First-principles data

Compound; Space group; System; Theory; Remark; Energy cost of swapping two nearby atoms [eV]
tetragonal lanthanum aluminum germanide; I4₁md, tetragonal; aluminum–germanium anti-site defect pair, charge: 0; DFT (r2SCAN); -; 0.66
cubic Ga₁₆Ru₇Zr₆; Fm-3m, cubic; gallium–zirconium anti-site defect pair, charge: 0; DFT (r2SCAN); ends as another defect, in which an exchanged atom lies far from the site that it was given; -1.34
orthorhombic Ta₃W; Immm, orthorhombic; tantalum–tungsten anti-site defect pair, charge: 0; DFT (r2SCAN); -; 0.11
hexagonal magnesium boron nitride; P6₃/mmc, hexagonal; boron–magnesium anti-site defect pair, charge: 0; DFT (r2SCAN); ends as another defect, in which an exchanged atom lies far from the site that it was given; 2.60
c-boron nitride; -; boron–nitrogen anti-site defect pair, charge: 0; DFT (r2SCAN); -; 11.60
Ba3In2O6; I4/mmm; Ba and In on each other's sites, charge: 0; DFT (r2SCAN); -; 2.47
tetragonal uranium nitride bromide; P4/nmm, tetragonal; bromine–nitrogen anti-site defect pair, charge: 0; r2SCAN+rVV10; ends as another defect, in which an exchanged atom lies far from the site that it was given; 6.44
rhombohedral Ba₃Lu₄O₉; R3, rhombohedral; barium–lutetium anti-site defect pair, charge: 0; DFT (r2SCAN); -; 1.94
Hf2(CN2)N2; P-3m1; C and N on each other's sites, charge: 0; DFT (r2SCAN); -; 2.74
Ba3Ge2B6O16; P-1; B and Ge on each other's sites, charge: 0; DFT (r2SCAN); -; 0.94
Ta9VO25; I-4; Ta and V on each other's sites, charge: 0; DFT (r2SCAN); -; 1.40
InMoO4; Cmmm; In and Mo on each other's sites, charge: 0; r2SCAN+U; -; 1.05